amorphous Ga-Zn oxide (Ga:Zn = 1:5), Ga atom (bonded to 4 O; 2.87 Å from the defect) at an O vacancy (charge +2; the missing O was bonded to 2 Ga and 1 Zn; nearest metals Zn at 2.3 Å, Ga at 2.9 Å, Ga at 2.9 Å, Zn at 3.0 Å and Zn at 3.2 Å) | LAK on r2SCAN geometries (remark: such values missed their lab check; a learned potential made the glass; includes a lasting rearrangement of the glass) | quadrupole interaction constant C_Q of the ⁷¹Ga nucleus: 15.4 MHz